Formula, Case, Functional, Remark, Result
amorphous In-Ga oxide (In:Ga = 2:1), "O atom (bonded to 2 In and 1 Ga; 3.85 Å from the defect) at interstitial H (charge -1; as a hydroxyl; nearest metals Ga at 2.4 Å, In at 2.5 Å, In at 2.7 Å, In at 2.9 Å and In at 3.0 Å)", DFT (r2SCAN), "such values missed their lab check; a learned potential made the glass; the structure isn't a minimum in HSE06; it may ionize in a larger cell; metals trap two of the electrons, and in HSE06 such forms are almost never as stable as charge +1", C_Q(¹⁷O) 4.86 MHz; quadrupole asymmetry parameter η 0.49
a-InGaZnO (In:Ga:Zn = 3:1:2), "O atom (bonded to 2 In, 1 Ga and 1 Zn; 2.83 Å from the defect) at an O vacancy holding two H (charge 0; as two H on metals; the missing O was bonded to 4 In; nearest metals In at 2.1 Å, In at 2.2 Å, In at 2.5 Å, In at 2.5 Å and Ga at 3.6 Å)", HSE06 on r2SCAN geometries, such values missed their lab check; a learned potential made the glass, C_Q(¹⁷O) -2.50 MHz